Formula	Space group	System	Functional	Exfoliation energy in HSE06+MBD-FI [meV/Å²]
trigonal vanadium difluoride	P-3m1	scheme: MBD-FI, parts: layers	HSE06+MBD-FI (on r2SCAN+U+rVV10's structures, with its gain from restacking)	17.4